scandium monobismuthide (ScBi) in #194 by mBEEF (remark: doubtful: it includes the strain energy of another functional's geometry) => formation energy per atom -0.78 eV/atom
ZnTiHfN in #13, superlattice period 2 + 2 by WC => electronic DOS in a window of about ±0.4 eV centered on the Fermi energy 0.500 states/eV per atom
zirconium titanate (ZrTiO₄) in #31, superlattice period 2 + 2 by rigid-ion Morse (force field) => V/N 12.5 A^3/atom
ScLuNAs in #11, superlattice period 2 + 2 by r2SCAN => V/N 16.6 A^3/atom
Ta₂MoHfO₈ in #10, superlattice period 2 + 2 by r2SCAN+D3(BJ) => V/N 12.8 A^3/atom
CaSrO₂ in #164, superlattice period 3 + 3 by GW (G0W0 from r2SCAN) => computed band gap 5.24 eV
La2TaNbO8 in Cm, 2 + 2 superlattice by PBEsol => formation energy per atom -3.28 eV/atom
NiCuCoSi₃ in #160 by PET-OMat-S (machine-learned potential) => elastic tensor component C44 32.33 GPa, highest Γ-point phonon frequency of the simulation cell 357.6 cm⁻¹, Poisson's ratio (Voigt–Reuss–Hill average) 0.388, longitudinal sound speed in the polycrystalline material 5.970 km/s, polycrystalline transverse sound velocity 2.557 km/s, ΘD (elastic) 364.2 K
Mg₄CaBaSb₄ in #65, superlattice period 1 + 1 by PET-OMat-S (machine-learned potential) => formation energy per atom -0.62 eV/atom
antiperovskite SnSr₃O in #221 by LDA (remark: doubtful: it includes the strain energy of another functional's geometry) => formation energy per atom -1.69 eV/atom
TiTaRuNi3 in R3m by r2SCAN => formation energy per atom -0.26 eV/atom
LiIr2Sn2 in Pmmn by HSE06 (remark: doubtful: it includes the strain energy of another functional's geometry) => formation energy per atom -0.37 eV/atom
TiZrSi₂ in #31 by PBEsol => formation energy per atom -0.92 eV/atom
Pd₂CaGeSi in #129 by MS-PBEl (remark: doubtful: it includes the strain energy of another functional's geometry) => formation energy per atom -0.74 eV/atom
InAlGa₂Se₂S₂ in #156, superlattice period 1 + 1 by TPSS (remark: doubtful: it includes the strain energy of another functional's geometry) => formation energy per atom -0.63 eV/atom
Sn₂Pd₃Ni₃ in #11, superlattice period 2 + 2 by PBEsol => formation energy per atom -0.33 eV/atom